Computed values

1. gas-phase dissociative electron attachment e⁻ + RhCp(SMe2) → Rh(SMe2) + Cp⁻: PBE0-D3(BJ)//ωB97X-D3(BJ) (remark: not checked against measurements; a ground state's spin is unsure) thermodynamic energy threshold E_thr at 0 K 1.41 eV
2. amorphous SiO2 with 4.1 OH per nm², reaction O-H* + Ru(PhEt)(Et-chd) → O-Ru(PhEt)(Et-chd·H)* (Ru(PhEt)(Et-chd) = (1-ethyl-1,4-cyclohexadiene)(ethylbenzene)ruthenium) at a full inhibitor layer of butylphosphonic acid (bound by BuPO3H2 + OH* → PC4H10O3* + H2O; 3.4 per nm²), 1.45 nm² cell, gas at 10 Pa: transition-state theory on HSE06-D3(BJ)//r²SCAN+rVV10 (remark: not checked against measurements; a structure isn't fully relaxed; from a constrained structure, not a true saddle; one patch of a glass that a learned potential made; the slab has a lower form; with estimated vibrations) log10 of the surface reaction rate constant relative to the adsorbed state, k in s⁻¹, T = 250 °C -51.8
3. hydroxylated α-Al2O3(0001) surface with 15.3 bridging OH groups per nm², C atom (in C4H12NSi; bonded to 3 H and Si; one of 2 alike) of the adsorbed product of the step O-H* + SiMe2(NMe2)2 → O-SiMe2(NMe2)* + HNMe2, coverage = 0.73/nm2: HSE06 ΔSCF on r²SCAN+rVV10 geometries (remark: its lab check passed, but had no case like this; the product may have lower forms) C 1s binding energy (referenced to the vacuum level of the adsorbate-free surface, calibrated to one measured line) 288.67 eV
4. reduced-density amorphous InGaZnO4 (ρ = 4.75 g cm⁻³), Zn atom (bonded to 3 O; 3.61 Å from the defect) at an O vacancy holding one H (charge +1; as H on metal; the missing O was bonded to 2 In and 1 Ga; nearest metals Ga at 1.9 Å, In at 2.4 Å, In at 2.9 Å, Zn at 3.3 Å and Zn at 4.0 Å): LAK on r²SCAN geometries (remark: such values missed their lab check; a learned potential made the glass) electric quadrupole interaction constant C_Q(⁶⁷Zn) 49.2 MHz
5. free-standing (101) slab of tetragonal (P42/nmc) ZrO2 with 8 cation layers, orientation given for a 3.6 × 3.6 × 5.2 Å bulk cell, each surface carrying 4 adsorbed H2O per 45 Å²: one-shot HSE06 on r²SCAN+rVV10 orbitals and geometries (remark: this method missed its lab check; sensitive to the arrangement of H; the k-mesh can miss a band edge) ionisation energy I from bulk Ev (mean of top and bottom faces) 6.59 eV
6. monoclinic HfO2 (space group P21/c, monoclinic), vanadium substituting for Hf, total magnetic moment 1 μB for q = 0 and 2 μB for q = -1: r²SCAN + one-dimensional multiphonon theory with HSE06 coupling (remark: from an extrapolated curve; depends on where the coupling is taken; such values missed their lab check badly, and real capture can be far faster) direct MPE electron capture cross section at 300 K (initial charge 0) 1.1e-19 cm²
7. gas-phase reaction WF5(OH) → WF5 + OH: PBE0-D3(BJ) d(W-O) to the leaving ligand in the reactant 1.835 Å, total Wiberg-Mayer bond index to the leaving ligand 1.06, relaxed force constant of the bond that breaks 411 N/m, QTAIM charge of the leaving ligand in the reactant -0.46 e, non-ZPE-corrected dissociation energy to fragments in their unrelaxed geometries 512 kJ mol⁻¹
8. V_O near the a-HfO2/a-InGaZn4O7 interface, 3.7 Å from interface 1 in a-HfO2, coordinated by 3 Hf: hybrid DFT (HSE06) (remark: one site in one model; the defect moves or rebonds away from this site) integrated spin density in charge state +2 0.00 μ_B, smallest Hf-Hf interatomic distance across the vacant site (charge state +2) 3.40 Å